First-principles data

- wurtzite ZnO (space group P63mc), vacancy of O next to a vacancy of O, charge +1, spin 1/2, about C1 symmetry, nucleus: Zn with 3 O at 1.95 to 1.97 Å, 5.58 Å from the atom with the most spin: PBEsol on HSE06 geometries (remark: this charge is never the stable one) C_Q(⁶⁷Zn) 24.1 MHz, ∫(ρ↑ − ρ↓) dV over the atom's Voronoi cell 0.033 electrons
- monoclinic IGZO (space group P2/m, no. 10), zinc–zinc defect pair (Zn_Ga–Zn_Ga), Ga and Zn ordered in rows, charge -1, spin 1/2, about Cs symmetry, nucleus: Zn with 4 O at 1.96 to 2.00 Å, 2.0 Å from the atom with the most spin: r2SCAN on HSE06 geometries C_Q(⁶⁷Zn) 10.1 MHz, ∫(ρ↑ − ρ↓) dV over the atom's Voronoi cell 0.011 electrons